When tetragonal Au2PdIn (space group P4/mmm, no. 123) is calculated with DFT (PBEsol), the volume is 17 Å³/atom. When trigonal ordered MgSe0.75Te0.25 (space group P3m1, no. 156) is calculated with WC, the mean electron mass is 0.19 m_e. When VMnZnAl9 (space group P-6m2) is calculated with DFT (PBE), the density of states within about 0.4 eV of the Fermi level is 0.525 states/eV per atom, the spin polarisation near the Fermi level is -14.87 % and the largest spin moment on one atom is 1.763 μB. We ran r2SCAN meta-GGA on cubic Fe4N (space group Pm-3m, no. 221) and found that its density of states within about 0.2 eV of the Fermi level is 0.576 states/eV per atom, its spin polarisation near the Fermi level is -64.37 % and its largest spin moment on one atom is 3.020 μB. In the lab, it shows an ordered moment of 2.98 μB (γ' antiperovskite, for Fe, corner site Fe I). When hexagonal Cd3Y2Al3 (space group P-6m2, no. 187) (at the lattice parameters of Cd3Y2In3) is calculated with PW91, the density of states within about 0.2 eV of the Fermi level is 0.599 states/eV per atom. We ran PBE+D3(BJ) on trigonal ordered HfS0.5Se1.5 (space group P3m1, no. 156) and found that its lattice constant a is 3.688 Å, its lattice constant c is 23.96 Å, its density is 7.367 g/cm³ and its mean distance to the nearest neighbour is 2.626 Å. When orthorhombic LaZn2Pt3 (space group Cmmm, no. 65) (+1.6% strain along the [010] axis, no transverse cell relaxation) is calculated with DFT (PBEsol), the computed band gap is 0.0 eV. When cubic HfTa2 (space group Fd-3m, no. 227) is calculated with r2SCAN meta-GGA (remark: doubtful), the density of states at the Fermi level is 2.235 states/eV per atom.